Simulation summary

formula, space group, case, functional, remark, result, lab value
Sc2Cu2In, P4/mbm, "(100) surface, 14.3 Å film", r2SCAN+SOC, doubtful: it includes the strain energy of another functional's geometry, surface energy 1.58 J/m2, -
Pd-Ag-Cu compound Pd3AgCu2, No. 164, "(10-10) face, 7.1 Å thick layer", r2SCAN+SOC, -, density of states within about 0.2 eV of the Fermi level 0.626 states/eV per atom, -
Mn-Au-Zn compound MnAu2Zn, -, "(110)-oriented film, thickness t ≈ 9 Å", r2SCAN, -, density of states within about 0.2 eV of the Fermi level 0.388 states/eV per atom; spin polarisation near the Fermi level -6.05 %; largest spin moment on one atom 4.455 μB, -
Nb2W2Mo, Fmm2, -, HSE06, doubtful: it includes the strain energy of another functional's geometry, formation energy -0.04 eV/atom, -
Ta-Nb-Mo compound TaNb2Mo5, No. 139, "(100) face, 11.2 Å thick layer", r2SCAN, -, mean distance to the nearest neighbour 2.712 Å; distance between the film's outermost nuclei 8.995 Å; shortest distance between two atoms 2.626 Å, -
Mn-Co compound Mn8Co, No. 139, -, PBEsol, not the ground state; doubtful, elastic constant C33 423.9 GPa; elastic constant C44 195.0 GPa; Poisson's ratio (Hill average) 0.304; longitudinal speed of sound in a polycrystal 7.452 km/s; transverse speed of sound in a polycrystal 3.956 km/s; elastic Debye temperature 605.1 K, -
GeS2, No. 43, -, DSH, -, calculated widest gap near the Fermi level 4.597 eV; calculated gap between filled and empty levels 4.597 eV, GeS2 (phase not stated): band gap = 3.4 eV
LaScZn2, P4/mmm, "(110) surface, 9.7 Å film", AM05, doubtful, density of states within about 0.2 eV of the Fermi level 1.130 states/eV per atom, -
V2TiO5 (vanadium titanium oxide), No. 63, "(001) face, 14.6 Å thick layer", r2SCAN, -, ionization potential 3.85 eV, -
SrMo6S8 (strontium molybdenum sulfide), No. 148, "substitutional Se impurity at the S site (Se_S) (3-fold site), 1/16 substitution", PBEsol, -, density of states within about 0.4 eV of the Fermi level 0.539 states/eV per atom, -
Hf4S4Se3Te, P3m1, "As substituting for S (site 1 of 4), 1 in 12", TPSS, doubtful: it includes the strain energy of another functional's geometry, substitution energy 2.35 eV, -
CoPdNi2, Cm, -, r2SCAN+rVV10, -, density of states within about 0.4 eV of the Fermi level 1.048 states/eV per atom; spin polarisation near the Fermi level -67.28 %; largest spin moment on one atom 2.079 μB, -
CaZn2, P63/mmc, -, r2SCAN, -, lattice constant a 5.549 Å; lattice constant c 8.768 Å, -
Pd3Cu7, C2/m, "(100) surface, 12.9 Å film", r2SCAN, -, surface energy 1.79 J/m2, -
zinc-blende GaN, No. 216, "substitutional Se impurity at the Ga site (Se_Ga), 1/16 substitution", LDA, -, net spin moment of the cell 1 μB; largest spin moment on one atom 0.444 μB, -
Ta-Ru-Al compound Ta4Ru3Al, No. 123, "(110) face, 4.2 Å thick layer", PBEsol, -, density of states within about 0.2 eV of the Fermi level 1.038 states/eV per atom, -